{"formula": "trivalent Si center back-bonded to two Si atoms and one O atom near the Si(001)/SiO2 interface", "case": "1.2 Å into the Si from interface 1, total charge 0, reaction: Si• + H2O → Si-OH + H", "xc": "r²SCAN + transition-state theory with a kT/h prefactor", "remark": "one path at one site in one model; the released atom ends up bonded, not free; an end point may not be fully relaxed; more than one step, with one saddle converged; not checked against measurements", "zero-point-corrected log10 of the reverse reaction rate in s⁻¹ at 125 °C": -2.2, "zero-point-corrected log10 of the reverse reaction rate in s⁻¹ at 400 °C": 4.2}
{"formula": "bare W(110)", "case": "tetrakis(dimethylamido)molybdenum adsorbed on a full inhibitor layer of aniline (bound by aniline → C6H6N* + ½ H2; 2.0 per nm²), less one molecule per cell,, 1.48 nm² cell, gas at 10 Pa", "xc": "transition-state theory on optB88-vdW//r²SCAN+rVV10", "remark": "not checked against measurements; with estimated vibrations", "log10 θ_eq of the intact molecule at 250 °C, neglecting reactions": 0.0}
{"formula": "rutile stannic oxide", "sg": "P4_2/mnm", "case": "carbon on the oxygen site (C_O), charge +2, C1 symmetry, local vibrational mode: the 2nd highest of 3, mainly a stretch of O-C", "xc": "RPBE at r²SCAN's lattice", "remark": "its lab check passed, but had no case like this", "harm. freq. [cm⁻¹]": 1235}
{"formula": "reaction Ru(cymene)(tmm)* + O* → Ru(cyclo[C(C(CH3)2)CHCHC(CH3)CHCH])(tmm)* + OH* on Ru(0001)", "case": "cymene: p-cymene, tmm: trimethylenemethane", "xc": "harmonic transition-state theory on rev-vdW-DF2", "remark": "this method missed its lab check on barriers; only an estimate, as no saddle converged", "log10 of the site-normalized forward rate constant in s⁻¹ at unit coverages, 200 °C": -0.7, "log10 of the site-normalized forward rate constant in s⁻¹ at unit coverages, 300 °C": 1.7, "log10 of the site-normalized forward rate constant in s⁻¹ at unit coverages, 400 °C": 3.3, "log10(k_rev/s⁻¹) at 300 °C, per site at unit coverages": -19.5}